First-principles data

## BaH2TeO2F4 [Pmn2_1], (100)-oriented surface, 12.3 Å thick layer
r²SCAN results
electron affinity: 1.82 eV

## B2NP [Pmc21], (110) surface, 7.5 Å film
GGA-PBEsol results
electron affinity: 4.20 eV